Computed values

BaMoNiO₆Sr [F4̄3m, #216]
functional: PBEsol
remark: doubtful: the cell and its end members may not have kept one structure
energy of mixing from Ba2NiMoO6 and Sr2NiMoO6 in the Fm-3m structure: 5.504 meV/atom